Formula  System  Theory  Remark  Result
Cl solute at the Σ9(114)[1-10] STGB in bcc W  one solute atom per 0.85 nm²  DFT-r2SCAN  only its sign was checked against measurements  Rice-Wang strengthening energy per solute atom (positive = strengthening, negative = embrittling), solute in its most stable site on either fracture surface -4.70 eV; change in the Griffith work of interfacial separation due to the solute (most stable site on either fracture surface) -0.88 J/m²
chlorinated α-Al2O3(0001), with 5.1 terminal Cl and 5.1 bridging OH per nm²  reaction O-H* + SiH(NMe2)3 → O-SiH(NMe2)2* + HNMe2 (first ligand exchange), 1.37 nm² cell  r²SCAN+rVV10  this method missed its lab check on barriers  activation energy from an intermediate 2.93 eV; relative energy of the transition state (zero = separated reactants) 0.91 eV; backward barrier from an intermediate 2.39 eV